| compound | symmetry | theory | R(450 nm) [%] | R(550 nm) [%] | R(633 nm) [%] | R(650 nm) [%] |
|---|---|---|---|---|---|---|
| CN$_{3}$Ti$_{6}$ | No. 11 | r²SCAN | 46 | 51 | 53 | 53 |
| AsCTaTi | No. 164 | r²SCAN | 47 | 48 | 51 | 52 |
| Ca2Ag7 | Cmcm | r²SCAN | 69 | 81 | 83 | 84 |
| AsNb$_{2}$P | No. 44 | r²SCAN | 46 | 49 | 51 | 51 |
| Cr$_{3}$CsF$_{9}$ | No. 191 | r²SCAN+U | 4 | 16 | 30 | 30 |
| GeLa$_{2}$Ru | No. 11 | r²SCAN | 51 | 51 | 53 | 53 |
| CoPt$_{3}$ | No. 12 | r²SCAN | 66 | 68 | 71 | 72 |
| Ge$_{4}$IrRh$_{3}$ | No. 6 | r²SCAN | 48 | 49 | 47 | 47 |
| YPt7Sb2P2 | I4/mmm | r²SCAN | 59 | 60 | 57 | 57 |
| Cu$_{2}$Mg$_{6}$Pd | No. 71 | r²SCAN | 76 | 80 | 82 | 82 |
| In$_{12}$La$_{3}$Y | No. 123 | r²SCAN | 69 | 74 | 74 | 74 |
| Co3Ni | Pmmn | r²SCAN | 68 | 71 | 68 | 67 |
| LaMgSi | No. 62 | r²SCAN | 51 | 48 | 51 | 51 |
| Nowotny phase NNb$_{5}$Si$_{3}$ | - | r²SCAN | 46 | 54 | 56 | 56 |
| CuScZnZr | No. 216 | r²SCAN | 38 | 42 | 49 | 51 |
| In$_{2}$La$_{6}$RhRu | No. 148 | r²SCAN | 47 | 59 | 59 | 59 |
| Au$_{8}$CaZn$_{4}$ | No. 139 | r²SCAN | 73 | 78 | 79 | 79 |
| InMg$_{3}$Pt$_{12}$ | No. 123 | r²SCAN | 66 | 68 | 63 | 61 |
| SbSe$_{3}$Te$_{2}$Y$_{6}$ | No. 12 | r²SCAN+rVV10 | 23 | 25 | 36 | 39 |
| Co$_{7}$Ga | No. 225 | r²SCAN | 55 | 58 | 66 | 67 |
| CrMoSi$_{4}$ | No. 12 | r²SCAN | 51 | 46 | 45 | 45 |
| Sc3MgC | Pm-3m | r²SCAN | 50 | 53 | 49 | 49 |
| IrSr$_{3}$Zn | No. 59 | r²SCAN | 42 | 45 | 43 | 43 |
| SrCa | P4/nmm | r²SCAN | 59 | 75 | 76 | 75 |